DFT results

- substitutional F at the O site in a-InGaZnO with In:Ga:Zn = 1:1:2, EF at the CBM, chemical potentials referenced to ½F₂ and ½O₂: DFT-HSE06 (remark: a learned potential made the glass; not checked against measurements) σ of the defect formation energy E^f over all sampled sites for q = +1 0.26 eV